DFT results

AlGa₃P₂As₂ (space group Fmm2) by DFT-PBE -> energy of mixing from Al2PAs and Ga2PAs in the P-4m2 structure 2.525 meV/atom
Al3GaP2As2 (space group Fmm2) by r²SCAN+D3(BJ) (remark: doubtful: it includes the strain energy of another functional's geometry) -> energy of mixing from Al2PAs and Ga2PAs in the P-4m2 structure 2.292 meV/atom